[DD-RSH-CAM with spin-orbit coupling] orthorhombic Ag2GeS3 (Cmc2_1): calculated minimum direct energy gap less the fundamental gap with the dielectric-dependent range-separated hybrid DD-RSH-CAM = 0.17 eV
[DD-RSH-CAM with spin-orbit coupling] orthorhombic Cs2SiAs2 (Ibam): calculated minimum direct energy gap less the fundamental gap with the dielectric-dependent range-separated hybrid DD-RSH-CAM = 0.39 eV
[DD-RSH-CAM with spin-orbit coupling] orthorhombic KLi2As (Pmmn): calculated minimum direct energy gap less the fundamental gap with the dielectric-dependent range-separated hybrid DD-RSH-CAM = 0.00 eV
[DD-RSH-CAM] LiNbO3-type MgTiO3 (R3c): calculated minimum direct energy gap less the fundamental gap with the dielectric-dependent range-separated hybrid DD-RSH-CAM = 0.21 eV
[DD-RSH-CAM] hexagonal Ca3SiO5 (P6_3mc): calculated minimum direct energy gap less the fundamental gap with the dielectric-dependent range-separated hybrid DD-RSH-CAM = 0.00 eV
[DD-RSH-CAM with spin-orbit coupling] monoclinic P4Se5 (P2_1): calculated minimum direct energy gap less the fundamental gap with the dielectric-dependent range-separated hybrid DD-RSH-CAM = 0.03 eV
[DD-RSH-CAM with spin-orbit coupling] monoclinic K2CdSnO4 (C2): calculated minimum direct energy gap less the fundamental gap with the dielectric-dependent range-separated hybrid DD-RSH-CAM = 0.00 eV
[DD-RSH-CAM with spin-orbit coupling] triclinic K2GeSi6O15 (P-1): calculated minimum direct energy gap less the fundamental gap with the dielectric-dependent range-separated hybrid DD-RSH-CAM = 0.32 eV
[DD-RSH-CAM with spin-orbit coupling] tetragonal Ra4OF6 (P4_2/nmc): calculated minimum direct energy gap less the fundamental gap with the dielectric-dependent range-separated hybrid DD-RSH-CAM = 0.00 eV
[DD-RSH-CAM with spin-orbit coupling] BiAlTeO6 (P-31c): calculated minimum direct energy gap less the fundamental gap with the dielectric-dependent range-separated hybrid DD-RSH-CAM = 0.24 eV
[DD-RSH-CAM with spin-orbit coupling] wurtz-stannite Li2CdGeS4: calculated minimum direct energy gap less the fundamental gap with the dielectric-dependent range-separated hybrid DD-RSH-CAM = 0.00 eV
[DD-RSH-CAM] hexagonal TmGaO3 (P6_3cm) (remark: 4f levels left out): calculated minimum direct energy gap less the fundamental gap with the dielectric-dependent range-separated hybrid DD-RSH-CAM = 0.10 eV
[DD-RSH-CAM] PrScO3 (Pnma) (remark: 4f levels left out): calculated minimum direct energy gap less the fundamental gap with the dielectric-dependent range-separated hybrid DD-RSH-CAM = 0.00 eV
[DD-RSH-CAM with spin-orbit coupling] rhombohedral Ca3UO6 (R-3): calculated minimum direct energy gap less the fundamental gap with the dielectric-dependent range-separated hybrid DD-RSH-CAM = 0.00 eV
[DD-RSH-CAM with spin-orbit coupling] hexagonal Ca3InN3 (P6_3/m): calculated minimum direct energy gap less the fundamental gap with the dielectric-dependent range-separated hybrid DD-RSH-CAM = 0.34 eV
[DD-RSH-CAM with spin-orbit coupling] monoclinic SbSe2 (C2/m): calculated minimum direct energy gap less the fundamental gap with the dielectric-dependent range-separated hybrid DD-RSH-CAM = 0.18 eV
[DD-RSH-CAM with spin-orbit coupling] Zn2TeS (Cm): calculated minimum direct energy gap less the fundamental gap with the dielectric-dependent range-separated hybrid DD-RSH-CAM = 0.00 eV
[DD-RSH-CAM with spin-orbit coupling] CaLa2Te4 (I-42d): calculated minimum direct energy gap less the fundamental gap with the dielectric-dependent range-separated hybrid DD-RSH-CAM = 0.01 eV
[DD-RSH-CAM with spin-orbit coupling] CaSnSiO5 (C2/c): calculated minimum direct energy gap less the fundamental gap with the dielectric-dependent range-separated hybrid DD-RSH-CAM = 0.15 eV
[DD-RSH-CAM with spin-orbit coupling] tetragonal LaCuOSe (P4/nmm): calculated minimum direct energy gap less the fundamental gap with the dielectric-dependent range-separated hybrid DD-RSH-CAM = 0.00 eV
[DD-RSH-CAM with spin-orbit coupling] rhombohedral BaHgO2 (R-3m): calculated minimum direct energy gap less the fundamental gap with the dielectric-dependent range-separated hybrid DD-RSH-CAM = 0.00 eV
[DD-RSH-CAM with spin-orbit coupling] hexagonal SrCaP2 (P-62m): calculated minimum direct energy gap less the fundamental gap with the dielectric-dependent range-separated hybrid DD-RSH-CAM = 0.68 eV
[DD-RSH-CAM with spin-orbit coupling] monoclinic MgZn3O4 (Cm): calculated minimum direct energy gap less the fundamental gap with the dielectric-dependent range-separated hybrid DD-RSH-CAM = 0.00 eV
[DD-RSH-CAM with spin-orbit coupling] monoclinic GaAl2P3 (Cc): calculated minimum direct energy gap less the fundamental gap with the dielectric-dependent range-separated hybrid DD-RSH-CAM = 0.36 eV